* monoclinic Ba<sub>3</sub>Ti<sub>2</sub>MoO<sub>9</sub> (space group #12): r2SCAN+U C46 3.7 GPa